Simulation summary

| Formula | Space group | Case | Theory | Remark | Result | measured |
|---|---|---|---|---|---|---|
| TiN (titanium nitride) | #225 | cleavage through a sheet of Ru on Ti sites in the (100) plane, 2.79 Ru per nm² or 1 per 4 primitive cells of the plane, neutral cell, cut between atomic planes 2.12 Å apart, with Ti and N outermost on both sides, with Ru on the relaxed surface after cleaving | r2SCAN meta-GGA | may depend on the slab's thickness | vacuum work function (of the face with Ru) 3.24 eV | - |
| Co | P63/mmc | (20-21) surface, unreconstructed, terrace ending in a close pair of planes, vicinal to (10-11), second lowest-energy edge termination in PBEsol, whose least coordinated atom is Co with 6 neighbours | r2SCAN+rVV10 on rescaled PBEsol geometries | not checked against measurements | vacuum work function 4.45 eV | Co (phase not stated): work function = 5 eV (typical literature value) |
| MgAl2O4 (magnesium aluminate) | #227 | (111) slab, spinel structure, 18.7 Å slab, relaxed in the 1×1 cell, a corrugated cut whose sides interlock by 0.65 Å, with Mg outermost on one side and O on the other | r2SCAN meta-GGA | may depend on the slab's thickness | vacuum work function (on the side cut with Mg outermost) 2.73 eV; vacuum work function (on the side cut with O outermost) 6.95 eV | - |
| Bi (bismuth) | #166 | (11-20) slab, A7 structure, 15.9 Å slab, relaxed in the 1×1 cell, cut between atomic planes 2.27 Å apart | r2SCAN meta-GGA | may depend on the slab's thickness | vacuum work function 4.29 eV | Bi (α-As type, R-3m): work function = 4.3 eV |
| Ru (ruthenium) | #194 | cleavage through a sheet of Te on Ru sites in the (0001) plane, 3.95 Te per nm² or 1 per 4 primitive cells of the plane, neutral cell, cut between atomic planes 2.13 Å apart, with Te on the relaxed surface after cleaving | r2SCAN meta-GGA | - | vacuum work function (of the face with Te) 4.62 eV | - |
| Cu (copper) | #225 | triangular 6-atom Cu island on the (111) surface, unreconstructed, one layer high on the crystal's own sites, 6×6 cell, bounded by B steps (triangular microfacets) | DFT (PBEsol) | - | vacuum work function 4.59 eV | - |
| NiSi (nickel monosilicide) | #62 | (110) slab, MnP-type structure, axes b < a < c, 16.8 Å slab, relaxed in the 1×1 cell, a corrugated cut whose sides interlock by 0.40 Å, with Si outermost on both sides | r2SCAN meta-GGA | - | vacuum work function 4.73 eV | NiSi (Pnma): work function = 4.82 eV |
| W (tungsten) | #229 | (100) slab, unreconstructed | LDA on rescaled PBEsol geometries | not checked against measurements | vacuum work function 4.42 eV | work function = 4.56 eV (single crystal, (100) face, from Richardson plot, thermionic emission) |
| MoSi2 (molybdenum disilicide) | #139 | cleavage through a sheet of Co on Mo sites in the (001) plane, C11b structure, 2.44 Co per nm² or 1 per 4 primitive cells of the plane, neutral cell, cut between atomic planes 1.33 Å apart, with Si outermost on both sides, with Co on the relaxed surface after cleaving | r2SCAN meta-GGA | - | vacuum work function (of the face with Co) 4.84 eV | - |
| Pd2Si (palladium silicide) | #189 | (10-10) slab, Fe2P-type structure, 16.8 Å slab, relaxed in the 1×1 cell, cut between atomic planes 1.49 Å apart, with Pd and Si outermost on one side and Pd on the other | r2SCAN meta-GGA | may depend on the slab's thickness; the slab may have begun to change phase, so it may depend on the thickness | vacuum work function (on the side cut with Pd and Si outermost) 4.58 eV; vacuum work function (on the side cut with Pd outermost) 4.60 eV | - |